DFT results

We ran DFT-r2SCAN on Pt2Ni3 in I4/mmm, No. 139 and found that its bulk modulus K is 229 GPa.

We ran DFT-r2SCAN on Sr3Cu2Fe2O5Se2 in I4/mmm, No. 139 and found that its total magnetic moment per atom is 0.67 μ_B/atom.

We ran vdW-DF-cx on MgCd2SnO4 in Imm2, No. 44 (at 5 GPa) and found that its density of states within about 0.2 eV of the Fermi energy is 0.071 states/eV per atom.

We ran rVV10 on C2H4Sb4 in Cc, No. 9 (remark: without LO-TO splitting) and found that its highest Γ-point phonon frequency is 2945 cm-1.

When Y2Ag2HfZrS8 in C2/m, No. 12 is calculated with DFT-PBEsol, the formation energy per atom is -1.49 eV atom⁻¹.

When Ca2LaIn9 in I4/mmm, No. 139 is calculated with DFT-r2SCAN, the volume per atom is 26.2 Å³ per atom.

When CsRbMgI4 in Cmcm, No. 63 is calculated with TASK, the m_e* is 0.73 m0.

We ran SOGGA11 on diindium selenide (In2Se) in Pn-3m, No. 224 and found that its volume per atom is 62.1 Å³ per atom.